At the r2SCAN+rVV10 with HSE06 band edges level, TaO2(100) [P42/mnm] on top of Ca2SiO4(010) [Pnma] (remark: this method failed a lab check: a barrier's change between two metals on one substrate) shows an electron barrier of 1.76 eV and a hole barrier of 4.17 eV.
At the r2SCAN+rVV10 with HSE06 band edges level, ZrN(100)/1L-h-BN shows an electron barrier of 0.739 eV and a hole barrier of 4.882 eV.
At the r2SCAN with hybrid band edges level, a-Sc0.6Ti0.4O1.7 on SiGe (remark: a learned potential made the glass; this method failed its lab check) shows an electron barrier of 1.162 eV and a hole barrier of 3.19 eV.
According to r2SCAN with HSE06 band edges, NiAs2/Cd2SeTe(110) (remark: this method failed its lab check) has an electron barrier of 0.16 eV and a hole barrier of 0.94 eV.
At the r2SCAN with HSE06 band edges level, Zr5Pb3 on 4H-SiC(0001) (remark: this method failed its lab check) shows an electron barrier of 0.95 eV and a hole barrier of 2.19 eV.
According to r2SCAN with HSE06 band edges, TaRu/GaAs(110) (remark: this method failed its lab check) has an electron barrier of 0.61 eV and a hole barrier of 0.62 eV.
According to r2SCAN with HSE06 band edges, Gd/CdS(000-1) (remark: this method failed a lab check: a barrier's change between two contacts on one III–V crystal; this method failed a lab check: a barrier's change between two nitrides or other such compounds on Si or Ge; 4f levels left out) has an electron barrier of -0.69 eV and a hole barrier of 2.85 eV.
According to r2SCAN with HSE06 band edges, Zr2Rh/InAlP2(110) (remark: this method failed its lab check) has an electron barrier of 0.91 eV and a hole barrier of 1.32 eV.
According to r2SCAN+rVV10 with HSE06 band edges, ZrC(100)/1L-ZrSe3 (remark: the sheet didn't stay whole; this method failed a lab check: a barrier's change between two contacts, against spectra) has an electron barrier of 0.723 eV and a hole barrier of 0.501 eV.
At the r2SCAN level, Al substituting for Si at the TiSi(111)/Si(001) interface (1.12×10¹⁴ per cm²) (remark: an idealized interface; this method failed its lab check) shows an electron barrier of 0.41 eV and a hole barrier of 0.37 eV.
According to r2SCAN with HSE06 band edges, ErH2/Ge(100) (remark: this method failed its lab check; 4f levels left out) has an electron barrier of 0.20 eV and a hole barrier of 0.45 eV.
At the r2SCAN+rVV10 with HSE06 band edges level, the interface between Ir(001) and CaO(001) shows an electron barrier of 2.68 eV.
According to r2SCAN with HSE06 band edges, Hf2Ga3/diamond(100) (remark: this method failed its lab check) has an electron barrier of 3.91 eV and a hole barrier of 1.38 eV.
At the r2SCAN+rVV10 with HSE06 band edges level, MnPt(101) [P4/mmm] on top of TiO2(100) [P42/mnm] (remark: this method failed a lab check: a barrier's change between two metals on one substrate) shows an electron barrier of 0.55 eV and a hole barrier of 2.82 eV.
At the r2SCAN with HSE06 band edges level, ZrNi3/4H-SiC(0001) (remark: this method failed its lab check) shows an electron barrier of 1.31 eV and a hole barrier of 1.83 eV.
According to r2SCAN+rVV10 with HSE06 band edges, Sn(100) on LiGaO2(010) (β-NaFeO2 structure) has an electron barrier of 1.44 eV.
At the r2SCAN+rVV10 with HSE06 band edges level, NiGe(001) [Pnma] on top of SrMnO3(100) [Pm-3m] (remark: this method failed a lab check: a barrier's change between two metals on one substrate) shows an electron barrier of 0.59 eV and a hole barrier of 1.36 eV.
According to r2SCAN with hybrid band edges, a-Sc0.6Nb0.4O1.38N0.35 on GaN (remark: a learned potential made the glass; this method failed a lab check: barrier for electrons) has an electron barrier of 0.932 eV.
According to r2SCAN with HSE06 band edges, Ti3Cu4/Ge(110) (remark: this method failed its lab check) has an electron barrier of 0.47 eV and a hole barrier of 0.18 eV.
According to r2SCAN with HSE06 band edges, ZrB2/Ge(100) (remark: this method failed its lab check) has an electron barrier of 0.55 eV and a hole barrier of 0.10 eV.
At the r2SCAN with HSE06 band edges level, AuGa/Ge(110) (remark: this method failed its lab check) shows an electron barrier of 0.69 eV and a hole barrier of -0.04 eV.
According to r2SCAN+rVV10 with HSE06 band edges, TbMg(100) [Pm-3m] on top of GeTe(100) [Fm-3m] (remark: this method failed a lab check: a barrier's change between two metals on one substrate; 4f levels left out) has an electron barrier of 0.38 eV and a hole barrier of -0.10 eV.
According to r2SCAN with HSE06 band edges, Ta3B4/CdS(10-10) (remark: this method failed its lab check) has an electron barrier of 0.07 eV and a hole barrier of 2.09 eV.
According to r2SCAN+rVV10 with HSE06 band edges, PdSb2(100) [Pa-3] on top of LaOBr(001) [P4/nmm] (remark: this method failed a lab check: a barrier's change between two metals on one substrate) has an electron barrier of 1.89 eV and a hole barrier of 3.14 eV.